DFT results

At the HSE06 level, ZnHg3S4 [Amm2] shows an atomic volume of 26 Å³/atom.
According to SevenNet-0 (machine-learned potential), Sn4PbSeTe4 [R3m] has an atomic volume of 32 Å³/atom.